Computed values

the first transition state in the aqueous cleavage of the Si-As bond of SiH2(OH)-AsH2 (a cluster model of arsenic-doped silicon) by HF2⁻ with NH4⁺, 3 further explicit waters, etchant at 1 mol/L, its parts already together, associative path; at this point: Si-F forms and H transfer / ωB97M-V/SMD//B3LYP-D4 / Si-As Wiberg bond order (bond to the leaving group) 0.85 / intrinsic atomic orbital charge on the central Si 1.03 e / intrinsic atomic orbital charge on the leaving As -0.20 e / Si-F Wiberg bond order (forming bond) 0.20